DFT results

Task: estimate the GGA-PBEsol result for a H-for-O substitution (next to 1 Hf and 2 Zr) in HfZr2TiO8 [C2/m, monoclinic] (site fraction 1/24) (remark: doubtful: the cell isn't fully relaxed).
Answer: energy of substitution 5.32 eV